{"compound": "cubic W", "space_group": "Im-3m", "system": "Br trapped at a vacancy, Br next to 14 W", "method": "r2SCAN+rVV10 on rescaled r2SCAN geometries", "remark": "not checked against measurements; the small cell strains the interstitial, raising its energy", "vacancy trapping energy of interstitial bromine neglecting zero-point energy (positive when trapping is favorable) [eV]": 10.34, "E_b(Br–vacancy) for interstitial Br (positive = bound, incl. r²SCAN ZPE) [eV]": 10.39}